DFT results

At the ωB97M-V/C-PCM//B3LYP-D4 level, the aqueous-phase reaction of HF and H3O⁺ with the Si cluster model SiH2(SiH3)-SiH3 that breaks the Si–Si bond (microsolvated by 3 additional H2O, c(preassociated etchant) = 1 mol/L, direct path without an adduct) (remark: this method missed its lab check) shows a maximum Gibbs energy rise from the reactants or any minimum to a later transition state at 25 °C of 159.1 kJ mol⁻¹ and a per-bond log10 TST rate (rate in s⁻¹) for 1 M preassociated etchant at T = 25 °C of -15.1.